Simulation summary

[r2SCAN molecular dynamics] moly disulfide (MoS2), lattice S atom given an initial recoil energy, 2H phase, CN = 3 (Mo), 150-atom supercell, T = 0 K, r2SCAN+rVV10 lattice parameters, v₀ ∥ [-1 0.24 0.76 0.03], 38° from a bond axis, miss distance 0.9 Å to the S atom 3.0 Å ahead, single MD trajectory, 18.8 eV PKA: excess potential energy over the defect-free crystal at t = 4.27 fs = 1.45 eV, excess potential energy over the defect-free crystal at t = 5.37 fs = 2.34 eV, excess potential energy over the defect-free crystal at t = 7.67 fs = 4.71 eV, excess potential energy over the defect-free crystal at t = 11.56 fs = 8.12 eV, excess potential energy over the defect-free crystal at t = 17.62 fs = 7.95 eV, excess potential energy over the defect-free crystal at t = 27.36 fs = 7.70 eV
[rev-vdW-DF2] Si(111), with one OH on each top Si atom, ordered monolayer of the aminosilane C12H29NSi (O-H* + R-SiMe2(NMe2) → O-SiMe2R* + HNMe2, R = octyl), 2.23 molecules per nm², 2 per cell (remark: this kind of calculation missed its lab check; such tilts were far too large): mean chain tilt from the substrate normal = 55.5 deg
[r2SCAN+rVV10] tetragonal PbTiO3(001) thin film (space group P4mm) with aluminum (001) top and bottom electrodes shorted together, 16-cation-plane film, TiO2-terminated at the bottom and PbO-terminated at the top, Al (fcc) strained to the film in-plane lattice, sharp interfaces, single domain, polarization down, away from the top electrode (remark: not checked against measurements; an electrode reconstructed; sensitive to the k-mesh; carriers spilled into the film in r2SCAN+rVV10, so barriers and fields reflect a pinned band edge, not the interface): out-of-plane E-field in the film (negative if depolarizing) = -2.6 MV/cm
[rev-vdW-DF2] a-InGaZnO4 (6.9 OH/nm²), band of the Si-O stretch of O bonded to Ga and Si (mixed with the Ga-O stretch of O bonded to Ga and Si; one mode per cell) at the reacting site before the step O-H* + O-SiMe2(NMe2)* → (O)2SiMe2* + HNMe2 (earlier: SiMe2(NMe2)2 binds at O-H and loses NMe2 as HNMe2), cell area 1.2 nm² (remark: such values missed their lab check in r2SCAN+rVV10; one small patch, and a learned potential made the glass): ν̃_harm = 960 cm⁻¹
[B3LYP-D4/C-PCM] third intermediate in the aqueous cleavage of the Sn-O bond of SnF3-OSi(OH)3 (a cluster model of a silicate of Sn) by HF2⁻, 3 further explicit waters, etchant at 1 mol/L, a path on which the metal first binds the new group; at this point: with the bond whole and a new group other than water on the metal: d(Sn–O) for the bond to the leaving group = 2.145 Å
[DD-r2SCAN] rutile (titanium(IV) oxide), Os substituting for Ti, spin-polarized, total moment 1 μB at charge state +3 and 2 μB at charge state +2 (remark: depends on the cell's size; the host also self-traps holes; such barriers missed their lab check, and real ones can be far lower): classical barrier to hole trapping by the defect in charge state +2, from configuration-coordinate curves = 0.07 eV, hole capture barrier from Marcus theory (initial charge state +2) = 0.07 eV
[r2SCAN+rVV10] α-cristobalite SiO2(101) slab terminated by 4.9 single Si–OH groups per nm² of surface, etch step (*CH2)SiF2(CH3) + HF(g) + NH3(g) → *CH3 + NH3(g) + SiF3(CH3)(g) (HF breaking the last Si-C back bond, with NH3 as the proton's relay), 1.63 nm² surface cell (remark: not checked against measurements; a proton is already shared or passed in the adsorbed state): coadsorption energy E_coads of both reactant molecules (negative = bound) = -1.79 eV
[r²SCAN] amorphous In-Ga-Zn oxide (In:Ga:Zn = 3:2:1), O atom (bonded to 2 In and 1 Ga; to 2 In and 2 Ga without the defect; 1.74 Å from the defect) at an O vacancy (charge +2; the missing O was bonded to 2 In, 1 Ga and 1 Zn; nearest metals In at 2.3 Å, In at 2.3 Å, Ga at 2.3 Å, Zn at 2.4 Å and Ga at 3.6 Å) (remark: such values missed their lab check; a learned potential made the glass; includes a lasting rearrangement of the glass): NQCC C_Q for ¹⁷O = 4.88 MHz, η_Q = 0.18
[GGA-PBEsol] β-Si3N4(0001) with 6.0 NH2/nm² and 6.0 NH/nm², band of the Si-N stretch of NH2 bonded to Si (mixed with the motion of the slab's own bonds; the higher in wavenumber of 2 such; 3 modes per cell) at the reacting site after the step Ru(dmbd)(CO)3 → Ru(dmbd)(CO)2* + CO (dmbd = 2,3-dimethylbutadiene), cell area 1.5 nm² (remark: the product may have lower forms): avg. bond length (stretching bonds) = 1.716 Å
[harmonic transition-state theory on optB88-vdW//rev-vdW-DF2] cyclo[CCHCH2CHCCHCH2CH](ads) + O(ads) → cyclo[CCCH2CHCCHCH2CH](ads) + OH(ads) on Pt(111) (remark: the same calculation in rev-vdW-DF2 missed its lab check on barriers): common logarithm of the rate constant of the forward reaction in s⁻¹ per site, at 200 °C and unit coverages = -1.2, common logarithm of the rate constant of the forward reaction in s⁻¹ per site, at 300 °C and unit coverages = 1.5, common logarithm of the rate constant of the forward reaction in s⁻¹ per site, at 400 °C and unit coverages = 3.3, common logarithm of the rate constant of the back reaction in s⁻¹ per site, at 300 °C and unit coverages = 3.5
[LC-ωPBE-D3(BJ)/SMD//B3LYP-D4] hydrolytic cleavage of the tantalum–oxygen bond of the Ta2O5 model compound TaO(OH)2-OTaO(OH)2 by H2O in an aqueous medium, 1 additional explicit water molecule(s), neat water, hydrolysis pathway (remark: this method missed its lab check; in ωB97M-V/SMD it lies below a neighboring minimum, so is no barrier from that side; includes the metal's uptake of water; the metal may hold too few waters; forms with a further bridge, which can be much lower, were left out): Gibbs free energy of activation for Ta–O bond cleavage at 25 °C relative to the separated reactants = 12.7 kJ/mol
[r2SCAN on HSE06 geometries] β-Ga2O3 (C2/m), C on O's site next to Fe on Ga's site, charge +3, spin 2, on the Ga site with 6 O at a mean 2.00 Å and the O site with 3 Ga at a mean 1.87 Å, about Cs symmetry, nucleus: C with 3 O at 1.29 Å and 1 Fe at 2.49 Å, part of the defect, 2.49 Å from the atom with the most spin (remark: in a test radical the isotropic part was over 25% off the all-electron value): A_iso(¹³C) = -1.36 MHz, ¹³C anisotropic hyperfine parameter b (A∥ = a + 2b) = 0.74 MHz